Calculations on GaAl$_2$NP$_2$ (space group Cm, No. 8) with PET-MAD-S 1.6 (machine-learned potential) yield a shear modulus (Hill average) of 67.42 GPa, a Young's modulus (Hill average) of 167.3 GPa, a Poisson's ratio (Hill average) of 0.240, a Vickers hardness (empirical estimate) of 10.18 GPa, a longitudinal speed of sound in a polycrystal of 7.688 km/s and a transverse speed of sound in a polycrystal of 4.494 km/s.

With GGA-PBEsol, we obtain for Cd3ZnSTe3 (space group P3m1) a shear modulus (Hill average) of 16.11 GPa, a Young's modulus (Hill average) of 43.31 GPa, an elastic constant C11 of 67.95 GPa, an elastic constant C12 of 36.42 GPa and an elastic constant C13 of 31.18 GPa.

Calculations on AgBiSnS$_4$ (silver bismuth tin sulfide) (space group Imma, No. 74) with GGA-PBEsol yield a shear modulus (Hill average) of 17.71 GPa, a Young's modulus (Hill average) of 48.61 GPa, a Poisson's ratio (Hill average) of 0.372, a longitudinal speed of sound in a polycrystal of 3.944 km/s, a transverse speed of sound in a polycrystal of 1.780 km/s and an elastic Debye temperature of 207.4 K.

Calculations on Ag2In2SeS3 (space group C2) with PET-OMat-S (machine-learned potential) yield a shear modulus (Hill average) of 15.74 GPa, a Young's modulus (Hill average) of 42.71 GPa, a highest zone-centre vibration of the computed cell of 292.2 cm⁻¹, an energy of mixing from AgInSe2 and AgInS2 in the I-42d structure of 1.889 meV/atom, a Poisson's ratio (Hill average) of 0.357 and a longitudinal speed of sound in a polycrystal of 3.784 km/s.

Calculations on Sm$_3$YO$_4$Br$_4$ (space group I4mm, No. 107) with SevenNet-0 (machine-learned potential) (remark: doubtful: it relaxed to a cell whose proportions differ from the given one's by over 8%) yield a shear modulus (Hill average) of 15.09 GPa, a Young's modulus (Hill average) of 37.23 GPa, a highest zone-centre vibration of the computed cell of 540.9 cm⁻¹ and a Poisson's ratio (Hill average) of 0.234.

With GGA-PBEsol, we obtain for NaYSeTe (space group R3m, No. 160) a shear modulus (Hill average) of 22.82 GPa, a Young's modulus (Hill average) of 56.84 GPa, an elastic constant C11 of 79.29 GPa, an elastic constant C12 of 21.71 GPa and an elastic constant C13 of 21.92 GPa.

With Stillinger-Weber (force field), we obtain for Cd$_3$HgSe$_2$Te$_2$ (space group P3m1, No. 156) a shear modulus (Hill average) of 22.23 GPa, a Young's modulus (Hill average) of 57.65 GPa, an elastic constant C11 of 77.72 GPa, an elastic constant C12 of 32.78 GPa, an elastic constant C13 of 30.05 GPa and an elastic constant C33 of 83.89 GPa.

With HSE, we obtain for intermetallic HfFeIrTl (space group F$\bar{4}$3m, No. 216) a shear modulus (Hill average) of 101.8 GPa, a Young's modulus (Hill average) of 259.9 GPa, an elastic constant C11 of 289.8 GPa, an elastic constant C12 of 145.6 GPa, an elastic constant C44 of 128.3 GPa and a Poisson's ratio (Hill average) of 0.276.